DFT results

[WC] Ba1 Mn1 O6 W1 (P312, no. 149), under uniaxial strain of +2% in the [11-20] direction: computed electronic band gap = 1.6 eV